r2SCAN meta-GGA predicts that Y3CoTe in P21/m has a mean interatomic distance between cobalt and its 2 nearest neighbouring atoms of 2.350 angstrom.